First-principles data

tetragonal MgIrZn(110) surface in No. 107, 13.3 Å thick
functional: r2SCAN
work function: 4.40 eV

SrAu2AgAl2, thin film exposing the (11-20) face, approx. thickness 9 Å, Li instead of the outermost Ag
functional: PBEsol
work function: 3.87 eV

tetragonal SrZn2AlSi(100) surface in No. 107, 6.4 Å thick
functional: r2SCAN
work function: 3.68 eV

orthorhombic Pt2GeBi(010) surface in No. 57, 7.3 Å thick
functional: PBEsol
work function: 4.44 eV

Co3Si in Pmmn, (100) surface, 7.9 Å film
functional: HSE06
work function: 4.44 eV

hexagonal Sc3Pt2Ag3(10-10) surface in No. 189, 12.5 Å thick
functional: r2SCAN
work function: 3.63 eV

Cu2MoBr6 in R-3, sheet, 1 layer
functional: rVV10
work function: 5.80 eV

SnMoSe4 in Cm, sheet, 2 layers
functional: HSE06
work function: 5.65 eV

orthorhombic TiTaNbMo6(110) surface in No. 42, 8.6 Å thick
functional: PBEsol
work function: 4.16 eV

HfTaSi, thin film exposing the (001) face, ~7 Å thick, indexed on the ordered crystal's axes, outermost Hf replaced by Ti
functional: HSE06
work function: 3.83 eV

rhombohedral PtNi2Si3(11-20) surface in No. 160, 3.7 Å thick
functional: PBEsol
remark: doubtful: the cells may differ in a second way, such as a distortion that only some of them made, so their differences needn't come from the stated change
work function: 4.89 eV

tetragonal KNaSmTaO5(100) surface in No. 129, 11.3 Å thick
functional: r2SCAN
remark: doubtful: the cells may differ in a second way, such as a distortion that only some of them made, so their differences needn't come from the stated change
work function: 2.98 eV

Mg6AuGa, thin film exposing the (100) face, t_film ≈ 7 Å, surface ∥ parent {110}_tet, Cd replacing the outermost Mg
functional: PBEsol
work function: 4.24 eV

V3CrMn in Cmcm, (001) surface, 8.1 Å film
functional: HSE06
work function: 4.85 eV

cubic WPt12(001) surface in No. 204, 7.4 Å thick
functional: r²SCAN+D3(BJ)
work function: 5.59 eV

TiNi2Al5, thin film exposing the (100) face, ~8 Å thick, indexed on the ordered crystal's axes, outermost Al replaced by Pt
functional: r2SCAN
work function: 4.73 eV